When a neutral O interstitial in Cu3Ge (space group P-6m2) (36-atom cell, Cu-rich) is calculated with PBEsol (remark: doubtful), the formation energy E_f is -0.8 eV.